Simulation summary

r²SCAN predicts that orthorhombic BaGe2Ir2 in No. 70 has a reflectance (450 nm) of 38 %, a reflectance (550 nm) of 40 %, a reflectance (633 nm) of 36 % and a reflectance (650 nm) of 36 %.